{"formula": "aqueous-phase reaction between HOCl and SiH3(GeH3) forming HCl and GeH2(OH)(SiH3)", "case": "1 molar in pure water, molecules treated as undissociated, explicit solvent omitted", "xc": "PBE0-D3(BJ)/SMD//B3LYP-D4", "remark": "checked against only a few measurements", "Gibbs free energy of reaction at 25 °C [kJ/mol]": -262.6}
{"formula": "aqueous-phase reaction between NH2OH and SiH(OH)(SiH3)2 forming SiH(OH)(ONH2)(SiH3) and SiH4", "case": "1 molar in pure water, molecules treated as undissociated, explicit solvent omitted", "xc": "PBE0-D3(BJ)/SMD//B3LYP-D4", "remark": "checked against only a few measurements", "Gibbs free energy of reaction at 25 °C [kJ/mol]": -77.9}